rhombohedral Mg6In8Ga(0001) [R-3, no. 148], 12.2 Å thick layer
functional: WC
theoretical band gap: 0.00 eV